optB88-vdW gives Ga₂Nb₃ in P4/mbm, #127 a density of states within about 0.2 eV of the Fermi level of 0.424 states/eV per atom.